{"formula": "a-InGaZnO4 (low density, 4.75 g/cc)", "case": "In atom (bonded to 6 O; to 5 O without the defect; 2.85 Å from the defect) at interstitial H (charge +1; as a hydroxyl; nearest metals In at 2.8 Å, In at 2.8 Å, Ga at 2.8 Å, In at 2.9 Å and Ga at 2.9 Å)", "xc": "r²SCAN", "remark": "such values missed their lab check, which had only other elements; a learned potential made the glass", "quadrupole coupling C_Q of ¹¹⁵In [MHz]": 258, "field-gradient asymmetry η": 0.31}